Simulation summary

With G0W0 from r²SCAN + r²SCAN relaxation energies, we obtain for a rhodium atom occupying a boron lattice site (RhB) in c-boron nitride (remark: less sure for a partly filled d or f shell; an unsure finite-size correction; the host's gap may be too narrow; not converged with the cell's size; not checked against measurements) a double donor level (2+/+) above E_v of 1.55 eV.